DFT results

rev-vdW-DF2//r2SCAN+rVV10 gives NH2 adsorbed on fluorinated bixbyite In2O3(111), with 3.4 bridging F per nm² (coverage 0.56 per nm², intact) (remark: not checked against measurements) a ΔE_ads (negative means binding) of -1.09 eV. r2SCAN+rVV10//rev-vdW-DF2 predicts that Si3H8 adsorbed on Si-terminated PtSi(011) (axes b < a < c) precovered with 3.8 CH3 per nm² (lateral cell area: 1.58 nm²) (remark: the same calculation in rev-vdW-DF2 missed its lab check on clean surfaces) has a binding energy to the surface (negative if bound) of -0.55 eV and a change in adsorption energy relative to the clean surface (positive = weaker binding) of -0.03 eV. RPBE//rev-vdW-DF2 gives surface-bound HBr on (210)-oriented HfSi (silicon termination, axial lengths b < c < a) (remark: the same calculation in rev-vdW-DF2 missed its lab check) a binding energy to the surface (negative if bound) of -0.18 eV. RPBE//rev-vdW-DF2 predicts that MoOI3 adsorbed on Mo/Si-terminated tetragonal MoSi2(110) (remark: the same calculation in rev-vdW-DF2 missed its lab check) has a binding energy to the surface (negative if bound) of -3.36 eV and an E_f (vs. Mo(s), HI(g), H2O(g), H2(g)) of -4.33 eV. rev-vdW-DF2//r2SCAN+rVV10 gives MoCl5 adsorbed on a bare Si0.5Ge0.5(100) slab, p(2×2), dimers buckled (0.82 intact molecules per nm²) (remark: the same calculation in r2SCAN+rVV10 missed its lab check; the gap nearly closes, so it's sensitive to the cell and method; one random arrangement of the alloy; at best metastable, as a reacted form is lower in r2SCAN+rVV10) a ΔE_ads (negative means binding) of -2.23 eV. rev-vdW-DF2 gives CH3OH(ads) on Ru(0001) (1.9 CH3C5H4/nm² preadsorbed) (lateral cell area: 1.59 nm²) (remark: this method missed its lab check on clean surfaces) a binding energy to the surface (negative if bound) of -0.58 eV. rev-vdW-DF2 gives HBr adsorbed on the Pt(111)(2×2)-O surface with O in fcc hollows at 1/4 ML (0.94 intact molecules per nm²) (remark: not checked against measurements; at best metastable, as a reacted form is lower in r2SCAN+rVV10) a ΔE_ads (negative means binding) of -0.48 eV. optB88-vdW//rev-vdW-DF2 gives SiH2I2 on NiSi(111) with mixed Ni/Si termination and a dmap precoverage of 1.9 per nm² (1.54 nm² cell, dmap: 1-dimethylamino-2-propoxide) (remark: the same calculation in rev-vdW-DF2 missed its lab check on clean surfaces; the layer has a lower arrangement that the search missed) a binding energy to the surface (negative if bound) of -1.02 eV. r2SCAN+rVV10 predicts that SiH2Cl2 adsorbed on monolayer MoSe2 (freestanding) (0.66 intact molecules per nm²) (remark: not checked against measurements) has a ΔE_ads (negative means binding) of -0.32 eV. r2SCAN+rVV10 gives AlMe2(OiPr) adsorbed on bare Cu(100) (coverage 0.99 per nm², intact) (remark: this method missed its lab check; counts from the monomer, though the vapour can be largely dimers) a ΔE_ads (negative means binding) of -1.84 eV. ωB97M-V//r2SCAN+rVV10 gives GaMe3 adsorbed on GaN(0001), with three F for every four top Ga atoms (0.95 intact molecules per nm²) (remark: not checked against measurements; the slab has an unscreened polarization field; at best metastable, as a reacted form is lower in r2SCAN+rVV10; a bond of the surface opens) a ΔE_ads (negative means binding) of -1.93 eV. RPBE-D3//r2SCAN+rVV10 gives ZrCl4 on the fully Ge–Cl terminated Ge(111) surface (0.80 intact molecules per nm²) (remark: not checked against measurements) a ΔE_ads (negative means binding) of -0.31 eV. vdW-DF2 gives Ta(NtBu)(NEt2)3 adsorbed on bare TiN(111), ending in Ti (0.68 intact molecules per nm²) (remark: the same calculation in r2SCAN+rVV10 missed its lab check; at best metastable, as a reacted form is lower in r2SCAN+rVV10) a ΔE_ads (negative means binding) of -1.20 eV. RPBE-D3//r2SCAN+rVV10 gives CF4 adsorbed at the bare (0001) face of β-Si3N4 (0.67 intact molecules per nm²) (remark: not checked against measurements; the surface is metastable, as it has a lower form; at best metastable, as a reacted form is lower in r2SCAN+rVV10) a ΔE_ads (negative means binding) of -0.06 eV. HSE06-D3//r2SCAN+rVV10 gives W(CO)6 on the bare (0001) facet of hexagonal La2O3 (0.83 intact molecules per nm²) (remark: not checked against measurements) a ΔE_ads (negative means binding) of -1.45 eV. RPBE-D3//r2SCAN+rVV10 gives hexafluorobutadiene adsorbed on chlorinated rutile TiO2(110), with 2.6 terminal Cl and 2.6 bridging Cl per nm² (0.87 intact molecules per nm²) (remark: not checked against measurements; depends on the slab's thickness) a ΔE_ads (negative means binding) of -0.43 eV.